Calculated properties

r2SCAN ΔSCF predicts that Si on Hf's site next to interstitial O in HfZrO4 (Pc) (polar orthorhombic phase, Hf and Zr in alternate (001) planes, charge +2, on the O site with 2 Hf at 2.13 to 2.25 Å and 2 Zr at 2.13 to 2.26 Å, atom: O with 1 O at 1.48 Å, 1 Hf at 2.06 Å and 1 Zr at 2.21 Å, part of the defect) (remark: such values missed their lab check) has a core-level O 1s binding-energy shift (relative to the mean over O's sites in the perfect crystal) of 2.67 eV, an initial-state part of the O 1s shift (relative to the mean over O's sites in the perfect crystal) of 2.51 eV and a final-state (screening) part of the O 1s shift (relative to the mean over O's sites in the perfect crystal) of 0.16 eV.
PBEsol ΔSCF on HSE06 geometries predicts that an O atom (bonded to 3 Hf at 2.08 to 2.22 Å; 3.9 Å from the defect's centre; 1.7 Å into the amorphous HfO2 from the interface) at an O vacancy with 2 N in place of 2 O beside it (charge 0; 1.1 Å into the amorphous InGaZn4O7 from the interface) in a stack of amorphous HfO2 on amorphous InGaZn4O7 (remark: atoms' shifts narrowly missed their lab check; one small model of the interface; includes a wider rearrangement of the stack; includes this model's interface dipole) has a core-level O 1s binding-energy shift (relative to the mean line inside the amorphous InGaZn4O7 without the defect) of -0.64 eV, an initial-state part of the O 1s shift (relative to the mean line inside the amorphous InGaZn4O7 without the defect) of -0.89 eV and a final-state (screening) part of the O 1s shift (relative to the mean line inside the amorphous InGaZn4O7 without the defect) of 0.25 eV.
r2SCAN ΔSCF predicts that an O atom (neighbours Ga at 1.94 Å (which has 5 O), Ga at 1.99 Å (5 O), In at 2.24 Å (5 O), In at 2.30 Å (6 O); 1.74 Å from the defect) at an O vacancy (charge +2; the missing O was bonded to 3 Ga; nearest metals Ga at 1.7 Å, Ga at 2.1 Å, Ga at 2.7 Å, Ga at 2.7 Å and In at 3.3 Å) in amorphous InGaZnO4 (cooled at 3 K/ps) (remark: not checked against measurements; a learned potential made the glass; includes a lasting rearrangement of the glass; without the cell's charged background, about 0.2 eV higher per unit of positive charge) has a core-level O 1s binding-energy shift (relative to its element's mean in the defect-free film) of 0.01 eV.
LAK ΔSCF on r2SCAN geometries predicts that an O atom (of a hydroxyl; neighbours Ga at 1.93 Å (which has 4 O), In at 2.23 Å (6 O); H at 0.980 Å; 0.98 Å from the defect) at interstitial H (charge +1; as a hydroxyl; nearest metals Ga at 2.5 Å, In at 2.7 Å, Ga at 2.9 Å, Ga at 3.2 Å and In at 3.2 Å) in amorphous indium gallium oxide with an atomic In:Ga ratio of 3:1 (remark: a learned potential made the glass; without the cell's charged background, about 0.2 eV higher per unit of positive charge) has a core-level O 1s binding-energy shift (relative to its element's mean in the defect-free film) of 2.26 eV.
PBEsol ΔSCF on r2SCAN+rVV10 geometries gives an O atom (bonded to C and Hf; one of 3 alike) of intact adsorbed Hf(OMe)4 on a-SiO2 (4.1 OH/nm²) (coverage 0.69 per nm²) (remark: not checked against measurements; one small patch, and a learned potential made the glass; the surface is metastable, as it has a lower form) a core-level O 1s binding-energy shift (relative to O bonded to C and Hf in gaseous Hf(OMe)4) of -0.15 eV.
r2SCAN ΔSCF on r2SCAN+rVV10 geometries gives an O atom (in AlHO; bonded to H and Al) of the adsorbed product of the step (O)2AlMe* + H2O → (O)2Al(OH)* + CH4 (earlier: AlMe3 monomer binds at O-H and loses Me as CH4, then the grafted group loses Me as CH4 to another O-H) on hydroxylated α-Al2O3(0001) surface with 15.3 bridging OH groups per nm² (coverage 0.73 per nm²) (remark: not checked against measurements; the product may have lower forms) a core-level O 1s binding-energy shift (relative to O bonded to 2 H in gaseous H2O) of -3.72 eV, an initial-state part of the O 1s shift (relative to O bonded to 2 H in gaseous H2O) of -1.74 eV and a final-state (screening) part of the O 1s shift (relative to O bonded to 2 H in gaseous H2O) of -1.98 eV.
PBEsol ΔSCF on r2SCAN geometries predicts that a C_O center in magnesium oxide (MgO) (charge +4, atom: O with 1 C at 1.47 Å and 6 Mg at 2.15 to 2.46 Å, 1.5 Å from the defect) (remark: such values missed their lab check) has a core-level O 1s binding-energy shift (relative to the perfect crystal) of 3.66 eV.
HSE06 ΔSCF on r2SCAN geometries predicts that the O atom (of those within 4 Å) whose 1s level changes most at an O vacancy holding one H (charge -1; with two electrons trapped on metals) in amorphous In-Zn oxide (In:Zn = 1:1) (remark: not checked against measurements; a learned potential made the glass; without the cell's charged background, about 0.2 eV higher per unit of positive charge; most sites may ionize in a larger cell; some sites aren't minima in HSE06; most sites are probably less stable than at charge +1) has a core-level O 1s binding-energy shift (relative to its element's mean in the defect-free film, mean over 5 sites) of -0.44 eV, a core-level O 1s binding-energy shift (relative to its element's mean in the defect-free film, lowest of 5 sites) of -1.53 eV and a core-level O 1s binding-energy shift (relative to its element's mean in the defect-free film, highest of 5 sites) of 0.14 eV.
LAK ΔSCF on r2SCAN geometries predicts that an O atom (of a hydroxyl; neighbours Ga at 1.88 Å (which has 4 O), Zn at 1.98 Å (4 O), Zn at 2.24 Å (5 O); H at 1.003 Å; 1.0 Å from the defect) at interstitial H (charge +1; as a hydroxyl; nearest metals Ga at 2.4 Å, Zn at 2.5 Å, Zn at 2.5 Å, Zn at 2.6 Å and Zn at 2.8 Å) in amorphous gallium zinc oxide with an atomic Ga:Zn ratio of 1:2 (remark: a learned potential made the glass; includes a lasting rearrangement of the glass; without the cell's charged background, about 0.2 eV higher per unit of positive charge) has a core-level O 1s binding-energy shift (relative to its element's mean in the defect-free film) of 2.02 eV.
r2SCAN ΔSCF on r2SCAN+rVV10 geometries predicts that an O atom (in C2H3O; bonded to C, and to Si of the surface) of reacted acetic acid (split into C2H3O (on Co and Si) and OH (on Si)) on uncovered (111) face of CoSi2 with a terminal silicon–cobalt–silicon trilayer (coverage 0.91 per nm²) (remark: not checked against measurements; other products may be lower) has a core-level O 1s binding-energy shift (relative to O bonded to C in gaseous AcOH, after adding the adsorbate-free surface's work function) of -1.18 eV, an initial-state part of the O 1s shift (relative to O bonded to C in gaseous AcOH, after adding the adsorbate-free surface's work function) of 2.50 eV and a final-state (screening) part of the O 1s shift (relative to O bonded to C in gaseous AcOH, after adding the adsorbate-free surface's work function) of -3.68 eV.
PBEsol ΔSCF on HSE06 geometries predicts that an O atom (bonded to 3 Hf at 2.02 to 2.29 Å; 2.1 Å from the defect's centre; 5.6 Å into the amorphous HfO2 from the interface) at an O vacancy (charge +2; 5.8 Å into the amorphous HfO2 from the interface) in a stack of amorphous HfO2 on amorphous InGa3Zn2O8 (remark: atoms' shifts narrowly missed their lab check; one small model of the interface) has a core-level O 1s binding-energy shift (relative to the same atom without the defect) of 0.51 eV, an initial-state part of the O 1s shift (relative to the same atom without the defect) of 0.54 eV and a final-state (screening) part of the O 1s shift (relative to the same atom without the defect) of -0.03 eV.
r2SCAN ΔSCF on HSE06 geometries predicts that an O atom (bonded to 3 Al at 1.72 to 1.93 Å; 3.0 Å from the defect's centre; 5.4 Å into the amorphous Al2O3 from the interface at the Ga face (0001) of Al0.25Ga0.75N) at an O vacancy (charge +2; 4.8 Å into the amorphous Al2O3 from the interface at the Ga face (0001) of Al0.25Ga0.75N) in a stack of Al2O3 layer on the (0001) surface of Al0.25Ga0.75N (remark: atoms' shifts narrowly missed their lab check; one small model of the interface; the glass has partly ordered; includes a wider rearrangement of the stack) has a core-level O 1s binding-energy shift (relative to the same atom without the defect) of 1.32 eV.